Rb17Na6InAl8F48 in Immm, no. 71 was studied in DFT-HSE06, where its calculated band gap equals 5.45 eV.

Within HSEsol, Ba24CuSb7(BO3)8 in P-3m1, no. 164 is found to have a calculated band gap of 0.00 eV.

Within DFT-HSE06, BaRuP2O7 in P21/c, no. 14 is found to have a calculated band gap of 3.70 eV.

Ba3Tb2O6 in P42/mnm, no. 136 was studied in DFT-HSE06 (remark: 4f levels left out), where its calculated band gap equals 4.11 eV.

Within DFT-HSE06, Ca6Y2O9 in P-31m, no. 162 is found to have a calculated band gap of 5.54 eV.

AgCu2AsSe4 in I-42m, no. 121 was studied in r2SCAN+rVV10, where its calculated band gap equals 0.00 eV.

Cd3BeTe4 in I-42m, no. 121 was studied in HSE06 with spin-orbit coupling, where its calculated band gap equals 1.76 eV.

Within DFT-r2SCAN, ThCoAsN in P4/nmm, no. 129 is found to have a calculated band gap of 0.00 eV.

Cu2WTe4 in I-43m was studied in DFT-HSE06, where its calculated band gap equals 1.08 eV.

Within DFT-r2SCAN, palladium(IV) oxide in Pnma, no. 62 is found to have a calculated band gap of 0.66 eV.

LiCd3InS5 in Pm was studied in HSE06+D3, where its calculated band gap equals 2.11 eV.

Within DD-RSH-CAM with spin-orbit coupling, Sn3O4F4 in C2/c, no. 15 is found to have a calculated band gap of 6.20 eV.

Ba2AcSF5 in P4/nmm, no. 129 was studied in SCAN, where its calculated band gap equals 2.82 eV.

Within G0W0 with spin-orbit coupling, Ac4Sb3F3 in R-3m, no. 166 is found to have a calculated band gap of 0.60 eV.

Within DFT-HSE06, Cu2CdGeTeS3 in Cm is found to have a calculated band gap of 1.20 eV.

Within DFT-HSE06, Si39C41 in Cm is found to have a calculated band gap of 2.83 eV.